Calculated properties

HfZrTi2O8 [C222, no. 21]; TASK; computed E_g: 3.08 eV